DFT results

Y5Se5S2 [C2/m] / r2SCAN+rVV10 / Fermi-level DOS projected onto Y 4d orbitals (per eV per Y atom): 0.26 / Fermi-level DOS projected onto Se 4p orbitals (per eV per Se atom): 0.027 / Fermi-level DOS projected onto S 3p orbitals (per eV per S atom): 0.015
SnGaAu4 [Cmc2_1, No. 36] / r2SCAN / Fermi-level DOS projected onto Au 5d orbitals (per eV per Au atom): 0.094 / Fermi-level DOS projected onto Ga 4s orbitals (per eV per Ga atom): 0.15 / Fermi-level DOS projected onto Ga 4p orbitals (per eV per Ga atom): 0.36 / Fermi-level DOS projected onto Sn 5s orbitals (per eV per Sn atom): 0.11 / Fermi-level DOS projected onto Sn 5p orbitals (per eV per Sn atom): 0.47
SnAuBa2Se5 [Cmc2_1, No. 36] / r2SCAN+rVV10 / Fermi-level DOS projected onto Ba 5d orbitals (per eV per Ba atom): 0.040 / Fermi-level DOS projected onto Au 5d orbitals (per eV per Au atom): 0.30 / Fermi-level DOS projected onto Sn 5s orbitals (per eV per Sn atom): 0.013 / Fermi-level DOS projected onto Sn 5p orbitals (per eV per Sn atom): 0.007 / Fermi-level DOS projected onto Se 4p orbitals (per eV per Se atom): 0.29
Os2La2Cl [P6_3/mmc, No. 194] / r2SCAN+rVV10 / Fermi-level DOS projected onto La 5d orbitals (per eV per La atom): 0.49 / Fermi-level DOS projected onto La 4f orbitals (per eV per La atom): 0.082 / Fermi-level DOS projected onto Os 5d orbitals (per eV per Os atom): 0.83 / Fermi-level DOS projected onto Cl 3p orbitals (per eV per Cl atom): 0.018